Computed values

According to r2SCAN, tetragonal MgFeO2 (I41/amd, tetragonal) has a modulus of elasticity in shear of 86 GPa and an elastic modulus of 222 GPa.
At the r²SCAN+rVV10 level, tetragonal InBi (P4/nmm, tetragonal) shows a barrier height for layer gliding of 16.53 meV Å⁻² and a sliding energy barrier (higher value if there are two interlayer gaps) of 16.53 meV Å⁻².
According to HSEsol, monoclinic Sr5O2(AsO3)(AsO4) (P21, monoclinic) has a volume per atom of 16.6 Å^3/atom.
At the r²SCAN+D4 level, Nb2PtTe6 (C2/m) shows a modulus of elasticity in shear of 15 GPa and an elastic modulus of 39 GPa.
According to r²SCAN+rVV10, Nd5CdTe4 (I4/m) has a volumetric mass density of 7.07 g/cm^3, an energy above the convex hull of competing phases of 2 meV atom⁻¹ and a total density of states (TDOS) at EF of 0.39 per eV per atom.
According to r²SCAN+rVV10, Rb2TlPt3Ir3B7N7Te12 (P3) has a formation energy per atom of -0.81 eV/atom.
At the r2SCAN level, AlZr3Ge2Te3 (Pmmn) shows a formation energy per atom of -0.84 eV/atom.
At the the study of a defect (r²SCAN+rVV10, against HSE06's band edges) level, a hydrogen interstitial defect in rhombohedral Sn3As2Te2S4 (R-3m, rhombohedral) shows an energy of formation of the defect with the Fermi energy at the gap centre, in the growth limit that favours it of 1.04 eV.
According to LDA, orthorhombic HoErOsB6(231) (Pbam, orthorhombic) has a workfunction of 4.20 eV.
At the r²SCAN+U level, brannerite-type MgV2O6 shows a formation energy per atom of -2.54 eV/atom. In experiments on MgV2O6 (C2/m), the formation enthalpy is -526.19 kcal/mol (298 K).
According to r2SCAN, triclinic Li4Mo3S5 (P-1, triclinic) has a volumetric mass density of 4.09 g/cm^3, an energy above the convex hull of competing phases of 46 meV atom⁻¹ and a cohesive energy (E_coh) of 4.31 eV/atom.
According to r2SCAN, tetragonal ThSiO4(103) (I41/a, tetragonal) has a surface energy γ of 1.18 J/m².
According to HSE06, as a correction to r²SCAN+rVV10, tetragonal ordered Cs0.5Li0.5Al2SbTe2(001) (I-4m2, tetragonal) has a HSE06 ionization potential of 2.06 eV and a HSE06 electron affinity of the most stable surface of 0.28 eV.
At the r2SCAN level, Y2Os2O7 pyrochlore shows a volume per atom of 12.0 Å^3/atom.
According to r²SCAN+rVV10, TlAlF6 (R-3) has a modulus of elasticity in shear of 31 GPa and an elastic modulus of 75 GPa.
According to r²SCAN+rVV10, MgTe2 (Pnnm) has a volumetric mass density of 5.15 g/cm^3, an energy above the convex hull of competing phases of 45 meV atom⁻¹ and a cohesive energy (E_coh) of 2.93 eV/atom.
At the r2SCAN level, monoclinic Ta2Ni3Pd3 (P21/m, monoclinic) shows a formation energy per atom of -0.36 eV/atom.
According to r2SCAN, LaPd3Pt2 (P6/mmm) has a volume per atom of 18.6 Å^3/atom.
At the HSE06 level, triclinic BaAl2ZrO6 (P-1, triclinic) shows a calculated min. direct gap of 6.58 eV.
At the r2SCAN level, rhombohedral Cd3SiO5 (R3m, rhombohedral) shows a volumetric mass density of 6.32 g/cm^3, an energy above the convex hull of competing phases of 60 meV atom⁻¹ and a cohesive energy (E_coh) of 4.28 eV/atom.
According to r2SCAN, tetragonal TiTa2(111) (P42/mnm, tetragonal) has a surface energy γ of 2.43 J/m².
According to r2SCAN, trigonal GeAs (P-3m1, trigonal) has a volume per atom of 22.4 Å^3/atom.
At the r2SCAN level, monoclinic MnPd15S16 (C2/m, monoclinic) shows a modulus of elasticity in shear of 31 GPa and an elastic modulus of 86 GPa.
At the r2SCAN level, monoclinic CdUO4(11-1) (P21/c, monoclinic) shows a surface energy γ of 0.78 J/m².
At the r2SCAN level, orthorhombic CsNaTeOF6 (Cmc21, orthorhombic) shows a volume per atom of 16.7 Å^3/atom.
According to r²SCAN+rVV10, CsLiZn12Al2 (P-62m) has a volume per atom of 18.0 Å^3/atom.
At the r2SCAN level, tetragonal MoMn7As4 (P4mm, tetragonal) shows an incompressibility of 89 GPa.
At the r2SCAN level, a hydrogen interstitial defect in half-Heusler TaIrGe shows a relaxation volume of one H interstitial of 2.3 Å³.
According to r²SCAN+rVV10, hexagonal KAc2Te3 (P63/mmc, hexagonal) has a total magnetic moment per atom of 0.00 μB per atom.
According to the study of a defect (r²SCAN+rVV10, against HSE06's band edges), a hydrogen interstitial defect in tetragonal HgZn2BeTe4 (I-42m, tetragonal) has an energy of formation of the defect with the Fermi energy at the gap centre, in the growth limit that favours it of 2.04 eV.
According to r2SCAN, hexagonal Ti2CrC3 (P63/mmc, hexagonal) has a total magnetic moment per atom of 0.00 μB per atom.
According to r2SCAN, tetragonal Cu18Co4Te15 (P4mm, tetragonal) has a volumetric mass density of 7.18 g/cm^3, a cohesive energy (E_coh) of 3.30 eV/atom and a total density of states (TDOS) at EF of 0.377 per eV per atom.